{"formula": "α-cristobalite SiO₂(101) slab with 4.9 single Si–OH groups per square nanometer of surface", "case": "reaction O-Zr(NEtMe)3* + H2 → O-ZrH(NEtMe)2* + HNEtMe (co-reactant's ligand exchange; following O-H* + Zr(NEtMe)4 → O-Zr(NEtMe)3* + HNEtMe; the grafted Zr is bonded to one O and one OH of the surface), computational cell spanning 1.63 nm^2", "xc": "r²SCAN+rVV10", "newly formed Zr–H bond distance in the final state [Å]": 1.96}